## diamond cubic Si [Fd-3m], B on Si's site next to Ga on Si's site, in its lowest form at each charge
DD-r2SCAN results
defect relaxation volume in charge state -1 at EF = E_VBM: -13.1 Å³
relaxation volume (charge state -1, electron reservoir at the CBM): -10.4 Å³
sensitivity of the defect formation energy to biaxial tensile strain in the (001) plane, charge state -1, electron chemical potential at the VBM: 102 meV/%
strain derivative of the defect formation energy for uniaxial stress along [110] (tensile strain positive), charge state -1, EF at the VBM, minimum over defect orientations: 29 meV/%
upper limit over orientations of the formation energy vs. tensile strain slope, uniaxial stress along [110], charge -1, Fermi energy at the valence band edge: 67 meV/%

## Al [Fm3̄m], substitutional cobalt dopant (Co_Al)
r²SCAN results
relaxation volume V_rel calculated with a supercell of 216 lattice sites: -11.9 Å³
nearest defect atom–Al distance: 2.73 Å

## A-type La₂O₃, titanium substituting for lanthanum (Ti_La), lowest-energy configuration for each charge state
r²SCAN results
remark: not checked against measurements
defect relaxation volume in charge state +2 at EF = E_VBM: 1.1 Å³
relaxation volume (charge state +2, electron reservoir at the CBM): 1.7 Å³

## sapphire (Al₂O₃), oxygen self-interstitial (Oᵢ), lowest-energy configuration for each charge state
r²SCAN results
remark: not checked against measurements
defect relaxation volume in charge state +1 at EF = E_VBM: 10.1 Å³
relaxation volume (charge state +1, electron reservoir at the CBM): 18.0 Å³

## beta-Si3N4 [P63/m], C on N's site next to interstitial H, in its lowest form at each charge
r²SCAN results
remark: the pair may not be bound; not checked against measurements
defect relaxation volume in charge state +2 at EF = E_VBM: 4.5 Å³
relaxation volume (charge state +2, electron reservoir at the CBM): 9.1 Å³
sensitivity of the defect formation energy to biaxial tensile strain in the (001) plane, charge state +2, electron chemical potential at the VBM: -327 meV/%
rate of change of formation energy with axial tensile strain, stress applied along [100] only, charge +2, electron chemical potential at the valence band maximum: -94 meV/%

## wurtzite AlN [P63mc], interstitial Ru, in the lowest form on its migration path
GGA-PBEsol results
remark: a rival form or path lies close; not checked against measurements
defect relaxation volume in charge state +2 at EF = E_VBM: 11.2 Å³
relaxation volume (charge state +2, electron reservoir at the CBM): 24.4 Å³

## Ta [Im-3m], interstitial H, in the lowest form on its migration path
RPBE results
remark: the same calculation in PBEsol missed its lab check
trace of the relaxation volume tensor: 2.8 Å³

## AsGa, missing arsenic atom (v_As), lowest-energy configuration for each charge state
r²SCAN results
defect relaxation volume in charge state +1 at EF = E_VBM: -7.3 Å³
relaxation volume (charge state +1, electron reservoir at the CBM): 10.4 Å³
minimum dE_f/dε over defect orientations for biaxial tensile strain in the (001) plane, q = +1, EF at the VBM: 16 meV/%
maximum dE_f/dε over defect orientations for biaxial tensile strain in the (001) plane, q = +1, EF at the VBM: 82 meV/%
strain derivative of the defect formation energy for uniaxial stress along [110] (tensile strain positive), charge state +1, EF at the VBM, minimum over defect orientations: -11 meV/%
upper limit over orientations of the formation energy vs. tensile strain slope, uniaxial stress along [110], charge +1, Fermi energy at the valence band edge: 92 meV/%

## AlAs, vacancy–silicon defect pair (v_Al–Si_Al), ground-state configuration along the migration path
HSE results
remark: not checked against measurements
defect relaxation volume in charge state -2 at EF = E_VBM: -16.0 Å³
relaxation volume (charge state -2, electron reservoir at the CBM): -9.2 Å³

## Mo₃Si [Pm3̄n], boron interstitial (Bᵢ)
r²SCAN results
relaxation volume V_rel calculated with a supercell of 216 lattice sites: 11.6 Å³
nearest defect atom–Si distance: 1.82 Å
QTAIM charge of the B defect atom: -1.52 e

## 4H-CSi, vacancy–boron defect pair (v_C–B_Si), lowest-energy configuration for each charge state
r²SCAN results
remark: not checked against measurements
relaxation volume of the defect with charge 0: -6.3 Å³
biaxial strain coefficient of the formation energy, (001) plane, tensile strain positive, charge state q = 0: 224 meV/%
minimum ∂E_form/∂ε over orientations, uniaxial tension along [100] with lateral relaxation, charge state 0: 31 meV/%
highest slope of formation energy vs. tensile strain among defect orientations, uniaxial stress along [100], charge 0: 206 meV/%

## Rh, vacancy–molybdenum defect pair (v_Rh–Mo_Rh), ground-state configuration along the migration path
RPBE results
remark: the same calculation in PBEsol missed its lab check
trace of the relaxation volume tensor: -3.5 Å³

## B1 CTa, molybdenum substituting for tantalum (Mo_Ta)
GGA-PBEsol results
remark: not checked against measurements
trace of the relaxation volume tensor: -1.4 Å³
slope of the defect formation energy versus biaxial strain in the (001) plane (tensile positive): 51 meV/%
strain coefficient of the formation energy for uniaxial stress along [100], tension positive: 22 meV/%

## B2 RuAl [Pm-3m], Ge on Ru's site
r²SCAN results
remark: not checked against measurements
trace of the relaxation volume tensor: 3.3 Å³
slope of the defect formation energy versus biaxial strain in the (001) plane (tensile positive): -49 meV/%
strain coefficient of the formation energy for uniaxial stress along [100], tension positive: -17 meV/%

## AlOs [Pm3̄m], hydrogen hopping between interstitial positions, highest-energy TS for 3D migration, H coordination: 3 Os + 2 Al
r²SCAN results
remark: rough, from a coarse k-mesh
trace of the relaxation volume tensor: 2.6 Å³

## CuAu-I ordered As₂GaIn [P4̄m2], hydrogen–carbon defect pair (Hᵢ–C_As), ordered alloy, ground-state structure in each charge state
r²SCAN results
remark: not checked against measurements
relaxation volume of the defect with charge 0: -10.6 Å³
biaxial strain coefficient of the formation energy, (001) plane, tensile strain positive, charge state q = 0: 22 meV/%
lower limit over orientations of the formation energy vs. tensile strain slope, [100] uniaxial stress in the tetragonal setting, charge 0: -17 meV/%
max. dE_f/dε over orientations (uniaxial stress ∥ [100], tetragonal cell, tensile ε > 0, q = 0): 38 meV/%

## cubic O₃Y₂, hydrogen–nitrogen defect pair (Hᵢ–N_O), lowest-energy configuration for each charge state
r²SCAN results
remark: the pair may not be bound; not checked against measurements
defect relaxation volume in charge state -2 at EF = E_VBM: 8.3 Å³
relaxation volume (charge state -2, electron reservoir at the CBM): -0.4 Å³
minimum dE_f/dε over defect orientations for biaxial tensile strain in the (001) plane, q = -2, EF at the VBM: -79 meV/%
maximum dE_f/dε over defect orientations for biaxial tensile strain in the (001) plane, q = -2, EF at the VBM: -74 meV/%
strain derivative of the defect formation energy for uniaxial stress along [110] (tensile strain positive), charge state -2, EF at the VBM, minimum over defect orientations: -49 meV/%
upper limit over orientations of the formation energy vs. tensile strain slope, uniaxial stress along [110], charge -2, Fermi energy at the valence band edge: -11 meV/%

## fluorite CaF₂, vacancy–vacancy defect pair (v_F–v_Ca), lowest-energy configuration for each charge state
r²SCAN results
remark: not checked against measurements
defect relaxation volume in charge state -1 at EF = E_VBM: 9.1 Å³
relaxation volume (charge state -1, electron reservoir at the CBM): -1.7 Å³
sensitivity of the defect formation energy to biaxial tensile strain in the (001) plane, charge state -1, electron chemical potential at the VBM: -73 meV/%
strain derivative of the defect formation energy for uniaxial stress along [110] (tensile strain positive), charge state -1, EF at the VBM, minimum over defect orientations: -29 meV/%
upper limit over orientations of the formation energy vs. tensile strain slope, uniaxial stress along [110], charge -1, Fermi energy at the valence band edge: -10 meV/%

## rutile SnO2 [P42/mnm], Ga on Sn's site, in its lowest form at each charge
HSEsol results
remark: not checked against measurements
defect relaxation volume in charge state +1 at EF = E_VBM: -2.0 Å³
relaxation volume (charge state +1, electron reservoir at the CBM): 6.5 Å³

## zircon-type HfO₄Si, germanium substituting for hafnium (Ge_Hf), lowest-energy configuration for each charge state
r²SCAN results
remark: not checked against measurements
defect relaxation volume in charge state -2 at EF = E_VBM: 11.4 Å³
relaxation volume (charge state -2, electron reservoir at the CBM): 3.4 Å³
sensitivity of the defect formation energy to biaxial tensile strain in the (001) plane, charge state -2, electron chemical potential at the VBM: -197 meV/%
rate of change of formation energy with axial tensile strain, stress applied along [100] only, charge -2, electron chemical potential at the valence band maximum: -94 meV/%

## Al₂Cu [I4/mcm], N at a vacancy trap on the Cu sublattice, N in 4-fold Al coordination
r²SCAN results
remark: rough, from a coarse k-mesh
trace of the relaxation volume tensor: 0.2 Å³

## AlCu₃ [Pmmn], oxygen interstitial (Oᵢ), a < b setting
r²SCAN results
relaxation volume V_rel calculated with a supercell of 192 lattice sites: 10.5 Å³
nearest defect atom–Al distance: 1.86 Å
QTAIM charge of the O defect atom: -1.58 e

## monoclinic HfO₂, boron interstitial (Bᵢ), lowest-energy configuration for each charge state
r²SCAN results
remark: not checked against measurements
defect relaxation volume in charge state +3 at EF = E_VBM: 5.6 Å³
relaxation volume (charge state +3, electron reservoir at the CBM): 8.2 Å³
sensitivity of the defect formation energy to biaxial tensile strain in the (001) plane, charge state +3, electron chemical potential at the VBM: -10 meV/%
rate of change of formation energy with axial tensile strain, stress applied along [100] only, charge +3, electron chemical potential at the valence band maximum: 89 meV/%

## AlAu [P2₁/m], missing gold atom (v_Au), Wyckoff multiplicity 2, site symmetry m, lowest such form found, β = 92°
r²SCAN results
relaxation volume V_rel calculated with a supercell of 96 lattice sites: -7.2 Å³